Simulation summary

Task: estimate the r2SCAN result for the (110) surface of Hg2BeTe3 [Cmc21].
Answer: surface energy σ 0.17 J/m2

Task: estimate the r2SCAN result for the InAsO₃ (112̄0) surface [R3m].
Answer: surface energy σ 0.89 J/m2

Q: What does r2SCAN give for the (211) surface of Ca4Al6O12Te [I-43m]?
A: The surface energy σ is 1.36 J/m2.

Q: What does r2SCAN give for the ordered Hf₀.₅Zr₀.₅O₂ (111) surface [P1̄]?
A: The surface energy σ is 1.21 J/m2.

Q: What does r2SCAN+rVV10 give for the AuMgCuSiTe₄ (102) surface [I4̄]?
A: The surface energy σ is 0.41 J/m2.

Q: What does r2SCAN+U give for the Rh₂TeO₆ (110) surface [Pnnm]?
A: The surface energy σ is 1.04 J/m2.

Q: What does r2SCAN give for the In₅Pd₂Sc₄ (210) surface [Pbam]?
A: The surface energy σ is 1.11 J/m2.

Q: What does r2SCAN give for the (010) surface of Hf3AlC [Cmcm]?
A: The surface energy σ is 2.09 J/m2.

Task: estimate the r2SCAN result for the Ga₂Fe₈Si (112) surface [C2/m].
Answer: surface energy σ 1.93 J/m2

Q: What does r2SCAN give for the TiHf₂O₆ (110) surface [P4₂/mnm]?
A: The surface energy σ is 0.94 J/m2.

Task: estimate the r2SCAN+rVV10 result for the (22-1) surface of RbSm(CO3)2 [C2/c].
Answer: surface energy σ 0.60 J/m2

Q: What does r2SCAN give for the (001) surface of lithium hydroxide (LiOH) [P4/nmm]?
A: The surface energy σ is 0.10 J/m2.